Calculated properties

Cu7Ni3(110) slab [C2/m], film thickness 10.2 Å by BEEF-vdW => density of states within about 0.2 eV of the Fermi level 0.682 states/eV per atom
Nb2TaAs [I-4] by DFT-PBEsol => elastic constant C33 330.7 GPa, elastic constant C44 73.97 GPa, Poisson's ratio (Hill average) 0.332, longitudinal speed of sound in a polycrystal 5.353 km/s, transverse speed of sound in a polycrystal 2.683 km/s, elastic Debye temperature 348.9 K
Rh7Ir2(11-20) slab [P-31m], film thickness 4.6 Å by DFT-PBEsol (remark: doubtful) => density of states within about 0.2 eV of the Fermi level 1.627 states/eV per atom
AgGe2P3 [Cc] by DFT-PBEsol => volume 20.7 Å³/atom
PtSrTe [Cmcm] by DFT-PBEsol => shear modulus (Hill average) 27.94 GPa, Young's modulus (Hill average) 73.69 GPa, Poisson's ratio (Hill average) 0.319, longitudinal speed of sound in a polycrystal 3.450 km/s, transverse speed of sound in a polycrystal 1.779 km/s, elastic Debye temperature 200.9 K
In3Se4 [R-3m] by MACE-MPA-0 (machine-learned potential) (remark: doubtful: it includes the strain energy of another functional's geometry) => energy of formation -0.49 eV/atom
Sn4PbS5(100) slab [I4], film thickness 9.1 Å by DFT-PBEsol => electron affinity 3.67 eV
Ni4Pt2Co3, thin (100)-oriented layer, thickness: approx. 11 Å, indexing: ordered cell, substitution: Cu for outermost Ni by DFT-r2SCAN => net moment 1.04 μB/atom
Ga6LaCa2 [P6/mmm] by PET-MAD-S 1.6 (machine-learned potential) => volume 23.1 Å³/atom
V2Ta Laves phase [Fd-3m], Hf_{Ta}, 1 of 8 replaced by DFT-r2SCAN => lattice constant a 7.130 Å, mean distance from the doped site to its 16 nearest neighbours 3.013 Å, change in volume per atom 0.890 %
Al2B4As3PSb2 [Cm] by DFT (LDA) (remark: doubtful: it includes the strain energy of another functional's geometry) => energy of formation 0.08 eV/atom
BaIrCu [C2/m], Sr substituting for Ba, 1 in 12 by DFT-HSE06 => density of states within about 0.4 eV of the Fermi level 0.279 states/eV per atom
Al6Mo2TiSc7 [C2] by PET-OMAD-S (machine-learned potential) => shear modulus (Hill average) 42.90 GPa, Young's modulus (Hill average) 110.5 GPa, highest zone-centre vibration of the computed cell 337.9 cm⁻¹, energy of mixing from Sc4MoAl3 and Ti4MoAl3 in the I4/mmm structure -1.801 meV/atom, Poisson's ratio (Hill average) 0.288, longitudinal speed of sound in a polycrystal 5.936 km/s
In4Ni3(001) slab [C2/m], film thickness 14.7 Å by DFT-HSE06 (remark: doubtful: it includes the strain energy of another functional's geometry) => surface energy 0.98 J/m2
Zn2CaSrSi2 [P-3m1], Zn_{Si}^{0}, 24-atom simulation cell, with respect to the elemental phases by r2SCAN+SOC => defect formation energy 1.17 eV
CoPS(010) slab [P21/c], film thickness 13.4 Å by vdW-DF3-opt1 => ionization energy 5.15 eV